Simulation summary

F solute at the Σ9(114)[11̄0] STGB in bcc Mo (one impurity atom per 0.84 nm²) was studied in RPBE (remark: the same calculation in r2SCAN missed its lab check), where its ΔE_seg for the most stable segregation site, bulk Mo substitutional reference (negative = attractive) equals -2.52 eV.